DFT results

formula	case	method	remark	result
Ru(tmm) adsorbed on Ru(10-11)	tmm: trimethylenemethane	RPBE//rev-vdW-DF2	the same calculation in rev-vdW-DF2 missed its lab check	energy of formation from Ru(s), CH<sub>4</sub>(g) and H<sub>2</sub>(g) 4.46 eV
elementary step CHCHCHCHCHCHCHCH* + O* → CHCHCHCHCHCHCCH* + OH* on Cu(111)	-	optB88-vdW//rev-vdW-DF2	not checked against measurements	ΔE of reaction with adsorbates at infinite separation 0.03 eV